{"compound": "amorphous InGaZnO4", "system": "O atom (bonded to 2 In, 1 Ga and 1 Zn; 3.33 Å from the defect) at interstitial H (charge -1; as a hydroxyl; nearest metals Zn at 2.3 Å, Ga at 2.4 Å, Zn at 2.6 Å, Ga at 2.7 Å and Zn at 2.7 Å)", "method": "LAK on r2SCAN geometries", "remark": "such values missed their lab check; a learned potential made the glass; the structure isn't a minimum in HSE06; it may ionize in a larger cell; metals trap two of the electrons, and in HSE06 such forms are almost never as stable as charge +1; includes a lasting rearrangement of the glass; the sign means little, as η is near 1", "quadrupole coupling C_Q of ¹⁷O [MHz]": -2.40}
{"compound": "amorphous In-Ga oxide (In:Ga = 1:1)", "system": "O atom (bonded to 2 In and 1 Ga; 3.74 Å from the defect) at interstitial H (charge -1; as a hydroxyl; nearest metals Ga at 2.5 Å, In at 2.7 Å, Ga at 2.8 Å, In at 3.1 Å and Ga at 3.3 Å)", "method": "LAK on r2SCAN geometries", "remark": "such values missed their lab check; a learned potential made the glass; it may ionize in a larger cell; metals trap two of the electrons, and in HSE06 such forms are almost never as stable as charge +1; includes a lasting rearrangement of the glass", "quadrupole coupling C_Q of ¹⁷O [MHz]": 5.01}